MgRuO3 in P6322 / PBEsol / volume: 11 Å³/atom
monoclinic ZrO2 in P21/c, Bi substituting for Zr, 1 in 16 / PBEsol / substitution energy E_sub: 8.2 eV
Ru2Si in C2/m, (001) surface, 5.4 Å film / r2SCAN / E_vac − EF: 4.6 eV
Ag2SiS3 in #36, Fe atom occupying a Si lattice site, 1 out of 6 / r2SCAN / substitution energy E_sub: 1.3 eV